formula  space group  case  method  remark  result
Mg2CuAu4  I4/mmm, #139  -  DFT-r2SCAN  doubtful  N(E) within ~0.2 eV of EF 0.315 states/eV per atom
MgZnSeTe  R3m, #160  (0001) in-plane biaxial strain of -0.8%  DFT-r2SCAN  -  strain energy 1.216 meV atom⁻¹; average in-plane stress (tensile positive) -0.842 GPa
CoRh2Zn  Cmmm  on the lattice of IrRh2Zn  DFT-HSE06  -  calculated band-gap energy 0.00 eV
beta-hafnium molybdate  -  (001) in-plane biaxial strain of -1%  DFT-HSE06  -  calculated band-gap energy 4.36 eV
PbMg4S3Se2  C2/m, #12  -  DFT-r2SCAN  -  calculated band-gap energy 2.31 eV
Zn2HgAsI3  Pm  -  DFT-HSE06  without LO-TO splitting  highest Γ-point phonon frequency 253 cm⁻¹
VHgBr4  C2/m, #12  -  rVV10  not the ground state  mean atomic volume 28.2 Å³ per atom
AuGaSnS4  I-4, #82  at the lattice parameters of AgGaSnS4  DFT-r2SCAN  -  nearest-neighbor distance averaged over all atoms 2.345 angstrom; mean distance d_avg of the 4 nearest atoms from the Au site 2.522 angstrom
TiV5W2  I4/mmm  -  DFT-r2SCAN  -  ρ(300 K) 22.0 uOhm cm
LaZnGa2Al4  P4/mmm, #123  -  WC  -  N(E) within ~0.2 eV of EF 0.354 states/eV per atom
NaHTe  P21/m  -  DFT (LDA)  -  directional harmonic mean hole mass ⟨1/mh*⟩⁻¹ 0.547 m_e
ScZrTi2P2  I4mm  -  MACE-MPA-0 (machine-learned potential)  -  mean atomic volume 16.5 Å³ per atom
Ir2Cu2Ag  C2/m, #12  -  DFT-r2SCAN  -  N(E) within ~0.2 eV of EF 0.630 states/eV per atom
Zr2AgIn  Cmmm, #65  at the lattice parameters of Zr2ZnIn  DFT-HSE06  -  calculated band-gap energy 0.00 eV
ZnTa2Se6  P4_2/mnm, #136  -  WC  -  N(E) within ~0.4 eV of EF 0.349 states/eV per atom
LaBiInS4Cl  Cm, #8  -  MACE-MPA-0+D3(BJ) (machine-learned potential)  -  θD from the mean sound velocity 270.8 K
Pt5Sn2  P4/mmm, #123  -  MACE-MPA-0 (machine-learned potential)  -  lowest optical phonon frequency at Γ (imaginary shown as negative) 55.24 cm⁻¹
Ta2VMo3  P4/mmm, #123  -  DFT-HSE06  -  N(E) within ~0.2 eV of EF 0.644 states/eV per atom
CdHgBe5S7  R3m, #160  -  PET-OMAD-S+D3(BJ) (machine-learned potential)  -  bulk modulus 82 GPa
silver bismuth tungstate (AgBiW2O8)  I-4, #82  -  DFT (LDA)  -  electron effective mass m* 1.23 m_e
wurtzite zinc selenide  P6_3mc, #186  (10-10) in-plane biaxial strain of -4.5%  WC  -  strain energy 30.65 meV atom⁻¹; average in-plane stress (tensile positive) -4.755 GPa
LaIBr2  Cmc2_1, #36  +2% [100] uniaxial strain, lateral dimensions fixed  CHGNet 0.3.0+D3(BJ) (machine-learned potential)  doubtful: it relaxed to a cell whose proportions differ from the given one's by over 8%  strain energy 1.276 meV atom⁻¹; uniaxial stress (tension positive) 0.613 GPa
Cd2HgSe2Te  Cm, #8  -  r2SCAN+rVV10  -  mean atomic volume 30.5 Å³ per atom
Ti2RuSi2  Immm  +1.6% biaxial strain in the (001) plane, other dimensions held  DFT-r2SCAN  without LO-TO splitting  highest Γ-point phonon frequency 466 cm⁻¹